Within LAK on r2SCAN geometries, an H atom (neighbours Ga at 1.68 Å (which has 4 O), Zn at 1.79 Å (3 O); nearest O at 2.45 and 2.63 Å; H at 2.29 Å) at an O vacancy holding two H (charge 0; as two H on metals; the missing O was bonded to 2 Ga and 2 Zn; nearest metals Zn at 1.8 Å, Ga at 2.0 Å, Ga at 2.1 Å, Zn at 2.3 Å and Ga at 3.3 Å) in amorphous Ga-Zn mixed oxide with a molar Ga-to-Zn ratio of 5:1 (remark: such values missed their lab check, which had only other elements; a learned potential made the glass) is found to have a quadrupole coupling C_Q of ²H of 0.074 MHz and a field-gradient asymmetry η of 0.11.